{"compound": "Cs7Ni2Cl11", "space_group": "C2/m, monoclinic", "method": "r²SCAN+U", "largest atomic moment [μB]": 1.66, "magnetisation [T]": 0.00, "lead of parallel spins over the best other order [meV per magnetic atom]": -5.2}
{"compound": "NaCo4Se4", "space_group": "Cmmm, orthorhombic", "method": "r2SCAN meta-GGA", "largest atomic moment [μB]": 2.11, "magnetisation [T]": 0.00, "size of the spin polarisation at Fermi level [%]": 0.0, "lead of parallel spins over the best other order [meV per magnetic atom]": -18}
{"compound": "Co2MnSe4", "space_group": "Fd-3m, cubic", "method": "r2SCAN meta-GGA", "largest atomic moment [μB]": 4.03, "magnetisation [T]": 0.00, "lead of parallel spins over the best other order [meV per magnetic atom]": -55}
{"compound": "NaCoAs", "space_group": "P4/nmm, tetragonal", "method": "DFT (PBE)", "largest atomic moment [μB]": 0.51, "magnetisation [T]": 0.12, "size of the spin polarisation at Fermi level [%]": 51, "lead of parallel spins over the best other order [meV per magnetic atom]": 5}
{"compound": "BC8N", "space_group": "Pm", "method": "r²SCAN+rVV10", "largest atomic moment [μB]": 0.08, "magnetisation [T]": 0.00, "size of the spin polarisation at Fermi level [%]": 23, "lead of parallel spins over the best other order [meV per magnetic atom]": 7}
{"compound": "NpIr2Sn2", "space_group": "P4/nmm, tetragonal", "method": "r2SCAN meta-GGA", "remark": "the magnetic order is undecided", "largest atomic moment [μB]": 3.87, "magnetisation [T]": 0.00, "size of the spin polarisation at Fermi level [%]": 0.0, "lead of parallel spins over the best other order [meV per magnetic atom]": -3}
{"compound": "NaEuW2O6", "space_group": "Imm2, orthorhombic", "method": "r2SCAN meta-GGA", "largest atomic moment [μB]": 6.74, "magnetisation [T]": 0.66, "size of the spin polarisation at Fermi level [%]": 8, "lead of parallel spins over the best other order [meV per magnetic atom]": 0.0}
{"compound": "CaMn4O8", "space_group": "P-1, triclinic", "method": "r²SCAN+U+rVV10", "largest atomic moment [μB]": 3.28, "magnetisation [T]": 0.00, "lead of parallel spins over the best other order [meV per magnetic atom]": -27}